{"compound": "monoclinic Cl₂HfN₂Ti", "space_group": "P2₁/m, #11", "method": "PBE+D3(BJ)", "remark": "doubtful", "hole effective mass m_h* harmonically averaged over directions [m₀]": 0.446}
{"compound": "monoclinic Al₄GaInP₆", "space_group": "Cm, #8", "method": "PBE+D3", "hole effective mass m_h* harmonically averaged over directions [m₀]": 0.309}
{"compound": "rhombohedral BiSbSnTe₄", "space_group": "R3m, #160", "method": "r2SCAN+rVV10", "hole effective mass m_h* harmonically averaged over directions [m₀]": 0.070}
{"compound": "trigonal MgSe₂Zn", "space_group": "P3m1, #156", "method": "AM05", "hole effective mass m_h* harmonically averaged over directions [m₀]": 0.354}